Computed values

According to hybrid DFT (HSE06), a S–Au defect pair (S<sub>Si</sub>–Au<sub>Si</sub>) in diamond cubic silicon (in its lowest form at each charge) has a trace of the relaxation volume tensor for q = -1, E<sub>F</sub> at the VBM of 1.9 Å^3, a relaxation volume for q = -1, E<sub>F</sub> at the CBM of 4.7 Å^3, a slope of defect formation energy vs. (001) biaxial tensile strain, charge state -1, Fermi level at VBM of -14 meV/%, a rate of change of the formation energy with uniaxial-stress tensile strain along [110], q = -1, Fermi energy at the valence band edge, lowest value over orientations of -10 meV/% and a maximum strain derivative of the defect formation energy over orientations, uniaxial tension along [110], charge state -1, Fermi level at the VBM of -3 meV/%.
According to DD-r2SCAN, Zn on Cu's site next to interstitial H in Cu2O (Pn-3m) (in its lowest form at each charge) (remark: not checked against measurements) has a trace of the relaxation volume tensor for q = +1, E<sub>F</sub> at the VBM of 4.4 Å^3 and a relaxation volume for q = +1, E<sub>F</sub> at the CBM of 7.7 Å^3.
At the DFT (r2SCAN) level, N diffusing interstitially in VSi<sub>2</sub> (vanadium disilicide) (P6<sub>2</sub>22, no. 180) (at the highest saddle for diffusion in three dimensions, N next to 3 Si and 1 V) (remark: rough, from a coarse k-mesh) shows a relaxation volume ΔV<sub>rel</sub> of 9.6 Å^3.
At the DFT-PBEsol level, Ag in an interstitial position (Ag<sub>i</sub>) in c-boron nitride (in the lowest form on its migration path) (remark: not checked against measurements) shows a trace of the relaxation volume tensor for q = +1, E<sub>F</sub> at the VBM of 21.2 Å^3 and a relaxation volume for q = +1, E<sub>F</sub> at the CBM of 21.6 Å^3.
At the hybrid DFT (HSE06) level, P on Si's site next to interstitial H in Si2N2O (Cmc21) (in its lowest form at each charge) (remark: not checked against measurements) shows a trace of the relaxation volume tensor for q = -2, E<sub>F</sub> at the VBM of 17.1 Å^3, a relaxation volume for q = -2, E<sub>F</sub> at the CBM of -1.4 Å^3, a slope of defect formation energy vs. (001) biaxial tensile strain, charge state -2, Fermi level at VBM of -232 meV/% and a strain coefficient of the formation energy for uniaxial stress along [100], tension positive, charge state q = -2, E<sub>F</sub> = VBM of -109 meV/%.
According to DD-r2SCAN, Cl on O's site next to Zr on Al's site in α-Al2O3 (R-3c) (in its lowest form at each charge) (remark: not checked against measurements) has a trace of the relaxation volume tensor for q = +1, E<sub>F</sub> at the VBM of 22.2 Å^3 and a relaxation volume for q = +1, E<sub>F</sub> at the CBM of 30.3 Å^3.
At the DFT (r2SCAN) level, Cl on Te's site in ZnTe (F-43m) (in its lowest form at each charge) (remark: not checked against measurements) shows a trace of the relaxation volume tensor for q = +1, E<sub>F</sub> at the VBM of 2.0 Å^3, a relaxation volume for q = +1, E<sub>F</sub> at the CBM of 18.1 Å^3, a slope of defect formation energy vs. (001) biaxial tensile strain, charge state +1, Fermi level at VBM of -6 meV/%, a rate of change of the formation energy with uniaxial-stress tensile strain along [110], q = +1, Fermi energy at the valence band edge, lowest value over orientations of -12 meV/% and a maximum strain derivative of the defect formation energy over orientations, uniaxial tension along [110], charge state +1, Fermi level at the VBM of 6 meV/%.
According to DFT (r2SCAN), La on Hf's site next to Y on Hf's site in HfZrO4 (Pc) (an ordered alloy, in its lowest form at each charge) (remark: the pair may not be bound; not checked against measurements) has a trace of the relaxation volume tensor for q = -2, E<sub>F</sub> at the VBM of 23.3 Å^3, a relaxation volume for q = -2, E<sub>F</sub> at the CBM of 19.2 Å^3, a slope of defect formation energy vs. (001) biaxial tensile strain, charge state -2, Fermi level at VBM of -381 meV/% and a strain coefficient of the formation energy for uniaxial stress along [100], tension positive, charge state q = -2, E<sub>F</sub> = VBM of -64 meV/%.